Q: What does RPBE on r2SCAN+rVV10 geometries give for a shorted FeCAP made of (001)-oriented Pca21 Hf₀.₅Zr₀.₅O₂ and (111)-oriented, titanium-terminated TiN electrodes (t = 8 cation layers, ordered alloy, B1 TiN strain-matched to the film, abrupt monodomain model, P = 0 for cubic fluorite, 1/2 excess O per outermost cation at the top interface, P pointing from top to bottom) (remark: not checked against measurements; the film became distorted at an interface)?
A: The electric field across the film thickness (negative when opposing the polarisation) is -2.1 MV/cm.

Task: estimate the PBEsol ΔSCF on r2SCAN+rVV10 geometries result for an O atom (bonded to C, and to Ga of the surface; O-C 1.25 Å, O-surface Ga 1.98 Å) of intact adsorbed Mo(CO)6 on bare β-Ga₂O₃ (010) surface (0.73 nm⁻² coverage) (remark: its lab check passed, but had no case like this; the surface is metastable, as it has a lower form).
Answer: O 1s core-level binding energy (CLBE, from the surface's pre-adsorption vacuum level, aligned to one measured peak) 538.16 eV and O 1s binding energy shift relative to the substrate peak 1.74 eV

Task: estimate the transition-state theory with Eckart tunneling on PW6B95-D3(BJ)//ωB97X-D3(BJ) result for the gas-phase protolysis BBr3 + (CH3)3CNH2 → BBr2NHC(CH3)3 + HBr (remark: the same calculation in ωB97M-V missed its lab check on rates; overstated, as the saddle lies below the reactants).
Answer: base-10 logarithm of the limiting high-pressure rate constant k_∞ in cm³ molecule⁻¹ s⁻¹ at 100 °C -13.8, base-10 logarithm of the limiting high-pressure rate constant k_∞ in cm³ molecule⁻¹ s⁻¹ at 200 °C -14.1, base-10 logarithm of the limiting high-pressure rate constant k_∞ in cm³ molecule⁻¹ s⁻¹ at 300 °C -14.3 and base-10 logarithm of the limiting high-pressure rate constant k_∞ in cm³ molecule⁻¹ s⁻¹ at 400 °C -14.5

Q: What does PBEsol ΔSCF on r2SCAN+rVV10 geometries give for a C atom (in C2H6Al; bonded to 3 H and Al; one of 2 alike) of the adsorbed product of the step AlMe3 → AlMe2* + Me* on bare Ge(100) in the p(2×2) buckled-dimer reconstruction (0.78 nm⁻² coverage) (remark: not checked against measurements; the product may have lower forms)?
A: The C 1s binding energy shift relative to C bonded to 3 H and Al in gas-phase trimethylaluminum is -1.72 eV.

Q: What does r2SCAN with half a core hole give for an O atom (neighbours Zn at 2.02 Å (which has 5 O), Zn at 2.03 Å (5 O), In at 2.11 Å (5 O), In at 2.26 Å (6 O)) in amorphous In-Ga-Zn-O (In:Ga:Zn = 4:1:1) (sample 7, generated by quenching, no defect introduced, smeared by 1 eV, energy axis anchored to the peak position measured for ZnO) (remark: such values missed their lab check; a learned potential made the glass)?
A: The photon energy at which the O K-edge absorption cross section first reaches 0.25 Mb is 531.57 eV, the centroid energy of the O K-edge absorption spectrum between 528 and 548 eV is 538.69 eV, the energy of the 1st of 4 peaks in the oxygen K-edge X-ray absorption spectrum is 534.1 eV, the E_peak (O K-edge XAS, 2nd of 4 peaks) is 537.0 eV, the hν at O K-edge XAS peak 3 of 4 is 539.8 eV and the 4th peak energy in O K-XANES (of 4 peaks) is 545.7 eV.

Q: What does r2SCAN on r2SCAN+rVV10 geometries give for a C atom (bonded to 3 H and F) of intact adsorbed CH3F on hydroxylated monoclinic HfO2(-111), with 2.3 terminal OH and 2.3 bridging OH per nm² (coverage 0.76 per nm²)?
A: The initial-state Bader charge of C (no core hole) is 0.42 e.

Q: What does rev-vdW-DF2 give for AlH(CH₃)₂ on Al-terminated Al₃Ta(110) with 8.6 preadsorbed CH₃O per nm² (lateral cell area: 1.4 nm²) (remark: the surface itself rearranges; the layer rearranges into a higher form than its reference, and a lower one may exist; an adsorbed state may be short-lived; the layer has a lower arrangement that the search missed)?
A: The net adsorbate charge (Bader partitioning of the electron density) is -0.02 e, the work function change upon adsorption, ΔΦ is -0.04 eV and the highest adsorbate normal-mode frequency (harmonic approximation) is 3024 cm^-1.

Task: estimate the PBEsol ΔSCF on r2SCAN+rVV10 geometries result for a surface Cu atom (bonded to 2 H and O, and to B of the adsorbate; 0.5 Å below the adsorbate-free surface's top heavy atom) beside reacted B2H6 (rearranged) on clean Cu₂O(111) surface (0.81 nm⁻² coverage) (remark: its lab check passed, but had no case like this; another termination may be more stable; the surface is metastable, as it has a lower form; includes a rearrangement of the slab; its calibration, in a metal, may not carry over; other products may be lower; less sure for a transition metal in a compound).
Answer: Cu 2p3/2 core-level binding energy (CLBE, from the surface's pre-adsorption vacuum level, aligned to one measured peak) 937.90 eV

Task: estimate the harmonic transition-state theory on r2SCAN+rVV10//rev-vdW-DF2 result for the elementary step RhCl(CO)₂* + O* ⟶ RhCl(CO)* + CO₂* on O-precovered Rh(211) at 7.5 O per nm² (lateral cell area: 1.07 nm²) (remark: the same calculation in rev-vdW-DF2 missed its lab check on clean surfaces' barriers; the layer rearranges into a higher form than its reference, and a lower one may exist; the barrier may be too high, as the path starts above the reactants' lowest state; the barrier may be too low, as DFT didn't follow the whole path; the slab's lower magnetic state isn't used; may be too fast, as any rise to the separated fragments isn't counted).
Answer: common logarithm of the rate constant of the forward reaction in s⁻¹ per site, at 200 °C and unit coverages -5.1, common logarithm of the rate constant of the forward reaction in s⁻¹ per site, at 300 °C and unit coverages -1.9 and common logarithm of the rate constant of the forward reaction in s⁻¹ per site, at 400 °C and unit coverages 0.4

Task: estimate the r2SCAN+rVV10 result for an unsupported thin film of zincblende ZnO (F-43m) cut parallel to (110), 10 cation layers thick (planes indexed in a 4.5 × 4.5 × 4.5 Å lattice, (2×2) surface mesh, loading of 3 H₂O/58 Å² on each face) (remark: not checked against measurements; sensitive to the arrangement of H; the k-mesh can miss a band edge).
Answer: ionisation energy (mean of both faces) 4.83 eV, electron affinity averaged over both surfaces 3.41 eV and calculated bandgap energy (counting any surface states) 1.42 eV

Task: estimate the r2SCAN result for the Hᵢ–V_Ge center in α-quartz GeO₂ in P3₁21 (charge -1, C1 symmetry, local vibrational mode: the 4th highest of 5, in a phonon gap) (remark: its lab check passed, but had no case like this).
Answer: harmonic vibrational wavenumber 660 cm^-1, harmonic vibrational frequency with ¹⁸O substituted for ¹⁶O at the defect O atom 639 cm^-1 and ω_harm (¹⁶O → ¹⁸O at an O 1.47 Å from the defect O) 653 cm^-1

Task: estimate the transition-state theory with Eckart tunneling on ωB97M-V//ωB97X-D3(BJ) result for the gas-phase ligand exchange MoO2Cl2 + Ga(CH3)3 → MoO2(CH3)Cl + Ga(CH3)2Cl (remark: not checked against measurements; overstated, as the saddle lies below the reactants).
Answer: base-10 logarithm of the limiting high-pressure rate constant k_∞ in cm³ molecule⁻¹ s⁻¹ at 100 °C -15.9, base-10 logarithm of the limiting high-pressure rate constant k_∞ in cm³ molecule⁻¹ s⁻¹ at 200 °C -15.7, base-10 logarithm of the limiting high-pressure rate constant k_∞ in cm³ molecule⁻¹ s⁻¹ at 300 °C -15.6 and base-10 logarithm of the limiting high-pressure rate constant k_∞ in cm³ molecule⁻¹ s⁻¹ at 400 °C -15.5